First-principles data

## GeBi4Se7 (space group P-3m1), Sn substituting for Bi (site 2 of 2), 1 in 12
r2SCAN+rVV10 results
substitution energy: 0.30 eV